Simulation summary

Zn15AgPd4 (#123); DFT (r2SCAN); optical reflectivity R at 450 nm 60 %; optical reflectivity R at 550 nm 67 %; optical reflectivity R at 633 nm 70 %; optical reflectivity R at 650 nm 71 %
GaIrV6 (#200); DFT (r2SCAN); optical reflectivity R at 450 nm 61 %; optical reflectivity R at 550 nm 64 %; optical reflectivity R at 633 nm 64 %; optical reflectivity R at 650 nm 64 %
Ba5Ga5Si (P-6m2); DFT (r2SCAN); optical reflectivity R at 450 nm 47 %; optical reflectivity R at 550 nm 50 %; optical reflectivity R at 633 nm 50 %; optical reflectivity R at 650 nm 50 %
PtFe3Li2O8 (#166); r2SCAN+U; optical reflectivity R at 450 nm 18 %; optical reflectivity R at 550 nm 18 %; optical reflectivity R at 633 nm 18 %; optical reflectivity R at 650 nm 17 %
SnNi4Ca2As3 (#115); DFT (r2SCAN); optical reflectivity R at 450 nm 29 %; optical reflectivity R at 550 nm 42 %; optical reflectivity R at 633 nm 50 %; optical reflectivity R at 650 nm 51 %
ScCu2Te3 (#11); r2SCAN+rVV10; optical reflectivity R at 450 nm 35 %; optical reflectivity R at 550 nm 30 %; optical reflectivity R at 633 nm 26 %; optical reflectivity R at 650 nm 25 %
Mg11Ca3 (#71); DFT (r2SCAN); optical reflectivity R at 450 nm 77 %; optical reflectivity R at 550 nm 79 %; optical reflectivity R at 633 nm 80 %; optical reflectivity R at 650 nm 80 %
Pt3La2GeSi4 (#115); DFT (r2SCAN); optical reflectivity R at 450 nm 47 %; optical reflectivity R at 550 nm 50 %; optical reflectivity R at 633 nm 53 %; optical reflectivity R at 650 nm 53 %